r2SCAN ΔSCF on r2SCAN+rVV10 geometries gives a surface Hf atom (bonded to 3 O and 4 F, and to O of the adsorbate; 2.1 Å below the adsorbate-free surface's top heavy atom) beside intact adsorbed MeOH on monoclinic HfO2(-111) fluorinated to 18.3 F atoms/nm² (adsorbed at an areal density of 0.76/nm²) (remark: its lab check passed, but had no case like this; the surface is metastable, as it has a lower form; a bond of the surface opens; less sure for a transition metal in a compound) a core-level Hf 4f7/2 binding-energy shift (relative to the substrate's own line) of 1.02 eV, an initial-state part of the Hf 4f7/2 shift (relative to the substrate's own line) of 0.76 eV and a final-state (screening) part of the Hf 4f7/2 shift (relative to the substrate's own line) of 0.26 eV.